Simulation summary

## KTlSnTe₅ (space group I4/mcm, tetragonal), temperature: 300
Boltzmann equation in PET-MAD, on a structure that the potential relaxed and DFT didn't results
average lattice thermal conductivity at 300 K from the Boltzmann transport equation with a machine-learned potential: 0.47 W m⁻¹ K⁻¹
highest principal lattice thermal conductivity at 300 K from the Peierls–Boltzmann equation with a machine-learned force field: 0.67 W m⁻¹ K⁻¹
lowest directional lattice thermal conductivity at 300 K from the Boltzmann transport equation with a machine-learning interatomic potential: 0.37 W m⁻¹ K⁻¹
ratio of κL along the most conductive direction to that along the least conductive at 300 K (Boltzmann transport, ML interatomic potential): 1.81
Tr(κL)/3 of the isotope-pure crystal at 300 K from the phonon Boltzmann equation with an ML interatomic potential: 0.47 W m⁻¹ K⁻¹
MLIP-BTE average phonon linewidth normalized by frequency at 300 K: 4.5 %

## Zr₂N₂Te (space group P6₃/mmc, hexagonal), temperature: 300
Boltzmann equation in PET-MAD, on a structure that the potential relaxed and DFT didn't results
average lattice thermal conductivity at 300 K from the Boltzmann transport equation with a machine-learned potential: 11.59 W m⁻¹ K⁻¹
highest principal lattice thermal conductivity at 300 K from the Peierls–Boltzmann equation with a machine-learned force field: 13.12 W m⁻¹ K⁻¹
lowest directional lattice thermal conductivity at 300 K from the Boltzmann transport equation with a machine-learning interatomic potential: 8.51 W m⁻¹ K⁻¹
ratio of κL along the most conductive direction to that along the least conductive at 300 K (Boltzmann transport, ML interatomic potential): 1.54
Tr(κL)/3 of the isotope-pure crystal at 300 K from the phonon Boltzmann equation with an ML interatomic potential: 12.35 W m⁻¹ K⁻¹
MLIP-BTE average phonon linewidth normalized by frequency at 300 K: 1.2 %

## ordered Mg₀.₅Cd₀.₅TeO₃ (space group P2₁/c, monoclinic), temperature: 300
Boltzmann equation in PET-MAD, on a structure that the potential relaxed and DFT didn't results
average lattice thermal conductivity at 300 K from the Boltzmann transport equation with a machine-learned potential: 3.25 W m⁻¹ K⁻¹
highest principal lattice thermal conductivity at 300 K from the Peierls–Boltzmann equation with a machine-learned force field: 3.62 W m⁻¹ K⁻¹
lowest directional lattice thermal conductivity at 300 K from the Boltzmann transport equation with a machine-learning interatomic potential: 3.01 W m⁻¹ K⁻¹
ratio of κL along the most conductive direction to that along the least conductive at 300 K (Boltzmann transport, ML interatomic potential): 1.20
Tr(κL)/3 of the isotope-pure crystal at 300 K from the phonon Boltzmann equation with an ML interatomic potential: 3.28 W m⁻¹ K⁻¹
MLIP-BTE average phonon linewidth normalized by frequency at 300 K: 2.8 %

## ScPO4 (space group I41/amd), temperature: 300, grain: 20
Boltzmann equation in PET-MAD, on a structure that the potential relaxed and DFT didn't results
average lattice thermal conductivity at 300 K from the Boltzmann transport equation with a machine-learned potential: 15.02 W m⁻¹ K⁻¹
highest principal lattice thermal conductivity at 300 K from the Peierls–Boltzmann equation with a machine-learned force field: 20.92 W m⁻¹ K⁻¹
lowest directional lattice thermal conductivity at 300 K from the Boltzmann transport equation with a machine-learning interatomic potential: 12.07 W m⁻¹ K⁻¹
ratio of κL along the most conductive direction to that along the least conductive at 300 K (Boltzmann transport, ML interatomic potential): 1.73
Tr(κL)/3 of the isotope-pure crystal at 300 K from the phonon Boltzmann equation with an ML interatomic potential: 15.05 W m⁻¹ K⁻¹
MLIP-BTE average phonon linewidth normalized by frequency at 300 K: 1.2 %

## LaSBr (space group P21/c), temperature: 300
Boltzmann equation in PET-MAD, on a structure that the potential relaxed and DFT didn't results
average lattice thermal conductivity at 300 K from the Boltzmann transport equation with a machine-learned potential: 1.52 W m⁻¹ K⁻¹
highest principal lattice thermal conductivity at 300 K from the Peierls–Boltzmann equation with a machine-learned force field: 1.75 W m⁻¹ K⁻¹
lowest directional lattice thermal conductivity at 300 K from the Boltzmann transport equation with a machine-learning interatomic potential: 1.19 W m⁻¹ K⁻¹
ratio of κL along the most conductive direction to that along the least conductive at 300 K (Boltzmann transport, ML interatomic potential): 1.47
Tr(κL)/3 of the isotope-pure crystal at 300 K from the phonon Boltzmann equation with an ML interatomic potential: 1.53 W m⁻¹ K⁻¹
MLIP-BTE average phonon linewidth normalized by frequency at 300 K: 2.6 %

## K₃Ca₂Sb₃ (space group I4cm, tetragonal), temperature: 300
Boltzmann equation in PET-MAD, on a structure that the potential relaxed and DFT didn't results
average lattice thermal conductivity at 300 K from the Boltzmann transport equation with a machine-learned potential: 0.48 W m⁻¹ K⁻¹
highest principal lattice thermal conductivity at 300 K from the Peierls–Boltzmann equation with a machine-learned force field: 0.55 W m⁻¹ K⁻¹
lowest directional lattice thermal conductivity at 300 K from the Boltzmann transport equation with a machine-learning interatomic potential: 0.34 W m⁻¹ K⁻¹
ratio of κL along the most conductive direction to that along the least conductive at 300 K (Boltzmann transport, ML interatomic potential): 1.59
Tr(κL)/3 of the isotope-pure crystal at 300 K from the phonon Boltzmann equation with an ML interatomic potential: 0.48 W m⁻¹ K⁻¹
MLIP-BTE average phonon linewidth normalized by frequency at 300 K: 6.8 %